Simulation summary

We ran DFT-r2SCAN on HfO5W [No. 25] (at 8 GPa) and found that its calculated band gap is 0.45 eV.
When γ-TiAl [P4/mmm] (-1% uniaxial strain along [100]) is calculated with DFT-PBEsol, the lattice constant c is 4.061 angstrom, the volumetric mass density is 3.953 g/cm^3, the mean distance to the closest neighbouring atom is 2.768 angstrom, the minimum distance from Al to its nearest neighbors is 2.768 angstrom, the maximum distance from Al to its first-shell neighbors is 2.827 angstrom and the mean strain normal to the load axis is 0.270 %. Experiment gives TiAl (tetragonal P4/mmm) a = 2.831, c = 4.067 Å (phase in multiphase Ta-doped Ti-Al alloy, XRD Rietveld refinement). Experiment gives unstrained TiAl (γ, tetragonal, P4/mmm) a density of 3.84 g/cm³.